When beta-Ge3N4 in P63/m (+1.6% uniaxial strain along [0001]) is calculated with DFT-PBE, the volume is 12.8 Å³/atom.

We ran DFT-PBEsol on ordered In0.375Ga0.625N in Pm, #6 (+0.5% equibiaxial strain in (001)) and found that its calculated band gap is 0.74 eV.

We ran DFT-r2SCAN on Mn1 Mo1 P2 in P-3m1, #164 and found that its density of states within about 0.2 eV of the Fermi level is 0.455 states/eV per atom, its mean Fermi velocity is 4.242 10⁵ m/s, its spin polarisation near the Fermi level is -1.28 % and its largest spin moment on one atom is 2.264 μB.

We ran SevenNet-0 (machine-learned potential) on ordered VTa0.5Nb0.5O4 in C222, #21 (under biaxial strain of -4.5% in the (001) plane, other dimensions fixed) and found that its energy relative to the unstrained cell is 55.94 meV/atom and its mean in-plane stress, positive in tension is -17.11 GPa.

When ordered Hf0.25Zr0.25Ti0.5O2 in C222, #21 (uniaxial [010] strain of -3%) is calculated with DFT-PBEsol, the calculated smallest direct gap is 2.131 eV.

We ran DFT-PBEsol on ordered AlSb0.75P0.25 in P-43m, #215 (-2% equibiaxial strain in (001)) and found that its lowest optical phonon at the zone centre (negative if imaginary) is 61.53 cm⁻¹.

We ran DFT-PBEsol on Cd1 Pb1 Se3 Sn1 in I4mm, #107 (under 4 GPa pressure) and found that its change in volume is -6.114 %.

We ran DFT-r2SCAN on a sheet of Nb3Se2S4 (remark: doubtful: it includes the strain energy of another functional's geometry) and found that its energy of formation is -1.14 eV/atom.